DFT results

- InGaZnO₄ quenched into the amorphous state at 3 K ps⁻¹, Ga atom (neighbours O at 1.81, 1.82, 1.88 and 1.92 Å; nearest metal Zn at 3.05 Å; 2.86 Å from the defect) at interstitial H (charge +1; as a hydroxyl; nearest metals Zn at 2.5 Å, In at 2.6 Å, Ga at 2.9 Å, Zn at 2.9 Å and Zn at 3.1 Å): DFT-r2SCAN (remark: not checked against measurements; a learned potential made the glass; includes a lasting rearrangement of the glass; without the cell's charged background, about 0.2 eV higher per unit of positive charge; with the core hole its sign may differ) Ga 1s XPS binding energy shift (initial-state approximation) referenced to the mean of all Ga sites in the defect-free film 0.05 eV, Ga 1s binding energy shift in the initial-state approximation, relative to the same atom without the defect -0.16 eV